orthorhombic SrAl2Ge2 [Pnma, No. 62] by DFT (r2SCAN) → volume-normalized absorption cross section of a small nanosphere in water (400–700 nm) 6.0 μm²/μm³, volume-normalized absorption cross section of a small nanosphere in water (700–1350 nm) 0.81 μm²/μm³